* Hf6PtIn2 (P-62m): r2SCAN meta-GGA mean Bader basin volume V_Bader of Hf 18.5 Å^3, mean Bader basin volume V_Bader of Pt 27.2 Å^3, mean Bader basin volume V_Bader of In 27.2 Å^3
* Sn₂InMnS₅ (P2₁, no. 4): r2SCAN+rVV10 mean Bader basin volume V_Bader of Mn 11.6 Å^3, mean Bader basin volume V_Bader of In 15.1 Å^3, mean Bader basin volume V_Bader of Sn 23.5 Å^3, mean Bader basin volume V_Bader of S 28.4 Å^3
* C₁₄H₁₅N₅S (P1̄, no. 2): r2SCAN+rVV10 mean Bader basin volume V_Bader of C 9.3 Å^3, mean Bader basin volume V_Bader of H 6.6 Å^3, mean Bader basin volume V_Bader of N 13.5 Å^3, mean Bader basin volume V_Bader of S 26.1 Å^3
* V₂BiO₆ (P1̄, no. 2): r2SCAN+U mean Bader basin volume V_Bader of Bi 17.2 Å^3, mean Bader basin volume V_Bader of V 6.8 Å^3, mean Bader basin volume V_Bader of O 13.6 Å^3
* C₂₀H₁₄Br₄N₆O₆ (P1̄, no. 2): r2SCAN+rVV10 mean Bader basin volume V_Bader of C 8.9 Å^3, mean Bader basin volume V_Bader of H 4.5 Å^3, mean Bader basin volume V_Bader of O 18.4 Å^3, mean Bader basin volume V_Bader of N 13.8 Å^3, mean Bader basin volume V_Bader of Br 31.4 Å^3
* La4In3Sn (Pmm2): r2SCAN meta-GGA mean Bader basin volume V_Bader of La 27.9 Å^3, mean Bader basin volume V_Bader of In 37.6 Å^3, mean Bader basin volume V_Bader of Sn 39.6 Å^3
* CuRb₂I₃ (C2/c, no. 15): r2SCAN+rVV10 mean Bader basin volume V_Bader of Rb 29.9 Å^3, mean Bader basin volume V_Bader of Cu 18.3 Å^3, mean Bader basin volume V_Bader of I 52.6 Å^3
* TiPdBa₂O₆ (Fm3̄m, no. 225): r2SCAN meta-GGA mean Bader basin volume V_Bader of Ba 20.2 Å^3, mean Bader basin volume V_Bader of Pd 10.7 Å^3, mean Bader basin volume V_Bader of Ti 7.0 Å^3, mean Bader basin volume V_Bader of O 11.7 Å^3
* ThBiTe (P4/nmm, no. 129): r2SCAN+rVV10 mean Bader basin volume V_Bader of Bi 31.1 Å^3, mean Bader basin volume V_Bader of Th 24.5 Å^3, mean Bader basin volume V_Bader of Te 37.6 Å^3
* AuNiV₂ (P4/mmm, no. 123): r2SCAN meta-GGA mean Bader basin volume V_Bader of V 10.8 Å^3, mean Bader basin volume V_Bader of Ni 13.0 Å^3, mean Bader basin volume V_Bader of Au 19.9 Å^3
* CrPbLi₄O₆ (C2, no. 5): r2SCAN meta-GGA mean Bader basin volume V_Bader of Li 3.1 Å^3, mean Bader basin volume V_Bader of Pb 13.5 Å^3, mean Bader basin volume V_Bader of Cr 6.8 Å^3, mean Bader basin volume V_Bader of O 14.2 Å^3
* NpSrLi₂Br₈ (P1̄, no. 2): r2SCAN+U mean Bader basin volume V_Bader of Li 4.0 Å^3, mean Bader basin volume V_Bader of Sr 20.2 Å^3, mean Bader basin volume V_Bader of Np 19.6 Å^3, mean Bader basin volume V_Bader of Br 43.7 Å^3